Simulation summary

r2SCAN+rVV10 gives the YHfNi2Al4(010) surface (Amm2) (4.1 Å film) a work function of 4.2 eV.

DFT-HSE06 gives a film, in (10-10) orientation, of VAl5 (about 13 Å thick ({11-20} on the underlying hexagonal axes), with In for the outermost Al) a density of states within about 0.2 eV of the Fermi level of 0.331 states/eV per atom, a spin polarisation near the Fermi level of -23.98 % and a largest spin moment on one atom of 2.705 μB.

DFT-PBEsol gives NiCu2Al2 (R3m) a density of states within about 0.4 eV of the Fermi level of 0.499 states/eV per atom.

rVV10 gives the neutral point defect N_i in MgRh4Ge6 (I-42m) (33-atom cell, from the pure elements) (remark: doubtful: it includes the strain energy of another functional's geometry) a formation energy of 1.8 eV.

DFT-PBEsol predicts that the point defect W_Ti (10-fold site) in Ti3Cu4 (I4/mmm) (1 in 15) has a density of states within about 0.4 eV of the Fermi level of 0.542 states/eV per atom and a largest spin moment on one atom of 0.000 μB.

PET-OMat-S (machine-learned potential) predicts that the Pt2Al(100) surface (Pnma) (5.4 Å film) has a surface energy of 1.7 J/m².

SCAN+rVV10 predicts that the neutral point defect Pd_Al in FePd6Al (P4/mmm) (32-atom cell) has a density of states within about 0.4 eV of the Fermi level of 0.750 states/eV per atom, a spin polarisation near the Fermi level of -23.65 %, a net spin moment of the cell of 18.75 μB and a largest spin moment on one atom of 3.494 μB.

DFT-HSE06 predicts that the Cs2Y2S3Te(11-20) surface (P3m1) (4.1 Å film) has a mean distance to the nearest neighbour of 2.864 Å, a distance between the film's outermost nuclei of 3.063 Å and a shortest distance between two atoms of 2.573 Å.